A hydrogen atom occupying an oxygen lattice site in HfZrO4 (P2_1, No. 4) (site at 0.43 0.14 0.37, multiplicity 2, Wyckoff letter a) was studied in DD-RSH-CAM (remark: further charges may be stable), where its emission FWHM at 300 K for hole capture in charge state 0 equals 0.66 eV.
Within r²SCAN+rVV10 with HSE06 band edges, a fluorine atom occupying a sulfur lattice site in Hf2TiS6 (C2/m, No. 12) (Wyck. 4i, x/a = 0.37, y/b = 0, z/c = 0.98) (remark: further charges may be stable) is found to have an emission FWHM at 300 K for hole capture in charge state 0 of 0.33 eV.
Within r²SCAN with HSE06 band edges, a nitrogen atom occupying an oxygen lattice site in BaSr2AlO4F (I4/mcm, No. 140) is found to have a spectral width of the emission at T = 300 K (e⁻ capture, initial q = 0) of 0.64 eV.
Co on Ta's site in Sr2InTaO6 (C2/m) was studied in r²SCAN with HSE06 band edges, where its spectral width of the emission at T = 300 K (e⁻ capture, initial q = -1) equals 0.57 eV.
A boron vacancy defect in B4C (Cm, No. 8) (site at 0.69 0 0.81, multiplicity 2, Wyckoff letter a) was studied in HSE06 (remark: further charges may be stable), where its spectral width of the emission at T = 300 K (e⁻ capture, initial q = 0) equals 0.51 eV.
Within r²SCAN with HSE06 band edges, interstitial F in Ba2Mg3F10 (C2/m) is found to have a spectral width of the emission at T = 300 K (e⁻ capture, initial q = 0) of 0.88 eV.
A chlorine atom occupying an oxygen lattice site in orthorhombic La2TiO5 (4c lattice site at (0.26, 0.25, 0.38) in reduced coordinates) was studied in r²SCAN with HSE06 band edges, where its emission FWHM at 300 K for hole capture in charge state 0 equals 0.71 eV.
A magnesium atom occupying an aluminum lattice site in Sr6Y2Al4O15 (C2, No. 5) (4c lattice site at (0.19, 0.05, 0.76) in reduced coordinates) was studied in r²SCAN with HSE06 band edges, where its spectral width of the emission at T = 300 K (e⁻ capture, initial q = 0) equals 0.75 eV.
Within HSE06, a nickel atom occupying a silicon lattice site in zinc-blende SiC is found to have a spectral width of the emission at T = 300 K (e⁻ capture, initial q = 0) of 0.37 eV.
An aluminum atom occupying a tin lattice site in Ca6SnO8 (Fm-3m, No. 225) was studied in r²SCAN with HSE06 band edges (remark: further charges may be stable), where its spectral width of the emission at T = 300 K (e⁻ capture, initial q = 0) equals 0.72 eV.
Within r²SCAN with HSE06 band edges, Li on Sr's site in Sr2LaGaO5 (Fmmm) (site 8g at 0.17 0 0) is found to have a spectral width of the emission at T = 300 K (e⁻ capture, initial q = 0) of 0.63 eV.
Within r²SCAN with HSE06 band edges, a chromium atom occupying a zirconium lattice site in ZrO2 (Pca2_1, No. 29) is found to have a spectral width of the emission at T = 300 K (e⁻ capture, initial q = 0) of 0.72 eV.
A chlorine vacancy defect in RbCdCl3 (Pnma, No. 62) (4c lattice site at (0.33, 0.25, 0.5) in reduced coordinates) was studied in r²SCAN+rVV10 with HSE06 band edges, where its emission FWHM at 300 K for hole capture in charge state -1 equals 0.63 eV.
A silicon atom occupying a boron lattice site in Sr3B2S6 (C2/c, No. 15) was studied in r²SCAN with HSE06 band edges, where its emission FWHM at 300 K for hole capture in charge state 0 equals 0.59 eV.
An oxygen vacancy defect in Bi2GeO5 (Cmc2_1, No. 36) (8b site (0.25, 0.01, 0.72)) was studied in r²SCAN with HSE06 band edges (remark: further charges may be stable), where its emission FWHM at 300 K for hole capture in charge state 0 equals 0.55 eV.
Antisite magnesium on the germanium sublattice in MgGeN2 (Cm, No. 8) (site at 0.75 0 0.27, multiplicity 2, Wyckoff letter a) was studied in r²SCAN with HSE06 band edges (remark: further charges may be stable), where its spectral width of the emission at T = 300 K (e⁻ capture, initial q = -1) equals 0.48 eV.
Within r²SCAN with HSE06 band edges, a bromine atom occupying a sulfur lattice site in marcasite FeS2 is found to have an emission FWHM at 300 K for hole capture in charge state 0 of 0.25 eV.
Within r²SCAN+rVV10 with HSE06 band edges, a manganese atom occupying a platinum lattice site in 1T-PtS2 is found to have an emission FWHM at 300 K for hole capture in charge state -1 of 0.21 eV.
Within r²SCAN with HSE06 band edges, a sodium vacancy defect in Na3BP2 (P2_1/c, No. 14) (Wyck. 4e, frac. coords [0.22, 0.03, 0.39]) (remark: further charges may be stable) is found to have a spectral width of the emission at T = 300 K (e⁻ capture, initial q = 0) of 0.36 eV.
Antisite antimony on the sulfur sublattice in stibnite Sb2S3 (Pnma, No. 62) (4c lattice site at (0.38, 0.25, 0.56) in reduced coordinates) was studied in r²SCAN+rVV10 with HSE06 band edges, where its spectral width of the emission at T = 300 K (e⁻ capture, initial q = 0) equals 0.34 eV.
Within r²SCAN with HSE06 band edges, a magnesium atom occupying an aluminum lattice site in SrGaAlS4 (P4/nbm, No. 125) (remark: further charges may be stable) is found to have a spectral width of the emission at T = 300 K (e⁻ capture, initial q = 0) of 0.47 eV.
Within r²SCAN with HSE06 band edges, a selenium vacancy defect in Cu2B2SeS3 (C2, No. 5) is found to have an emission FWHM at 300 K for hole capture in charge state -1 of 0.27 eV.
Within r²SCAN with HSE06 band edges, a fluorine atom occupying a tellurium lattice site in orthorhombic RuTe2 is found to have a spectral width of the emission at T = 300 K (e⁻ capture, initial q = 0) of 0.26 eV.
A magnesium self-interstitial in corundum-type Mg4Ta2O9 was studied in HSE06 (remark: further charges may be stable), where its emission FWHM at 300 K for hole capture in charge state +1 equals 0.76 eV.